{"formula": "gas-phase dissociative electron attachment e⁻ + BH2(iPr) → BH2⁻ + iPr", "xc": "B2GP-PLYP-D3(BJ)//ωB97X-D3(BJ)", "remark": "not checked against measurements; a ground state's spin is unsure", "thermochemical threshold energy at 0 K [eV]": 3.92}
{"formula": "gas-phase dissociative ionization e⁻ + SiF3(dmp) → SiF3⁺ + dmp + 2 e⁻", "case": "dmp: 3-dimethylaminopropyl", "xc": "ωB97M-V//ωB97X-D3(BJ)", "remark": "not checked against measurements", "thermochemical threshold energy at 0 K [eV]": 13.50}
{"formula": "the gas-phase dissociative ionization e⁻ + MnF → Mn⁺ + F + 2 e⁻", "xc": "r2SCAN-D4//ωB97X-D3(BJ)", "remark": "not checked against measurements", "thermochemical threshold energy at 0 K [eV]": 12.13}
{"formula": "the gas-phase dissociative electron attachment e⁻ + RuF5 → RuF4⁻ + F", "xc": "CCSD(T)//ωB97X-D3(BJ)", "remark": "not checked against measurements; some of this molecule's thresholds have a large triples correction", "thermochemical threshold energy at 0 K [eV]": -2.03}
{"formula": "gas-phase ion-pair formation e⁻ + Ni(CO)2(CNMe) → Ni(CO)(CNMe)⁻ + CO⁺ + e⁻", "case": "CNMe: methyl isocyanide", "xc": "B2GP-PLYP-D3(BJ)//ωB97X-D3(BJ)", "remark": "not checked against measurements; the double hybrid and the other functionals disagree; spin-contaminated", "thermochemical threshold energy at 0 K [eV]": 15.97}
{"formula": "gas-phase dissociative ionization e⁻ + CHF2CH2 → CH2=CF2 + H⁺ + 2 e⁻", "case": "parent molecule: 2,2-difluoroethyl radical", "xc": "r2SCAN-D4//ωB97X-D3(BJ)", "remark": "not checked against measurements", "thermochemical threshold energy at 0 K [eV]": 15.25}
{"formula": "electron-impact ion-pair formation of Ga⁺ and F⁻ from gas-phase GaF", "xc": "ωB97M-V//ωB97X-D3(BJ)", "remark": "not checked against measurements", "thermochemical threshold energy at 0 K [eV]": 8.55}
{"formula": "the gas-phase dissociative electron attachment e⁻ + ZrF(NMe2) → ZrF⁻ + NMe2", "xc": "PBE0-D3(BJ)//ωB97X-D3(BJ)", "remark": "not checked against measurements; a ground state's spin is unsure", "thermochemical threshold energy at 0 K [eV]": 3.00}